First-principles data

Within r²SCAN+U+rVV10, CsMnSeBr6 (P1) is found to have a conduction-band density-of-states effective mass of 2.7 mₑ, a Nc at room temperature of 1.1e+20 per cm³, an energy of the next same-spin conduction band above the lowest conduction band of 1.51 eV, a mh* of 3.5 mₑ, a valence-band density-of-states effective mass of 4.7 mₑ and a hole effective density of states (Nv) at room temperature of 2.6e+20 per cm³.
C24H16Cl4Hg2N6 (P-1) was studied in r²SCAN+rVV10, where its conduction-band density-of-states effective mass equals 5.6 mₑ, its Nc at room temperature equals 3.3e+20 per cm³, its energy of the next conduction band above the lowest one equals 0.28 eV, its mh* equals 4.9 mₑ, its valence-band density-of-states effective mass equals 6.9 mₑ and its hole effective density of states (Nv) at room temperature equals 4.5e+20 per cm³.
cubic perovskite TlMgF3 was studied in r²SCAN, where its conduction-band density-of-states effective mass equals 1.0 mₑ, its Nc at room temperature equals 2.6e+19 per cm³, its energy of the next conduction band above the lowest one equals 3.71 eV, its mh* equals 1.7 mₑ, its valence-band density-of-states effective mass equals 8.1 mₑ and its hole effective density of states (Nv) at room temperature equals 5.8e+20 per cm³.
Within r²SCAN, PbHg2F8 (I-42m) is found to have a conduction-band density-of-states effective mass of 0.29 mₑ, a Nc at room temperature of 3.8e+18 per cm³, an energy of the next conduction band above the lowest one of 4.41 eV, a mh* of 2.5 mₑ, a valence-band density-of-states effective mass of 6.3 mₑ and a hole effective density of states (Nv) at room temperature of 4e+20 per cm³.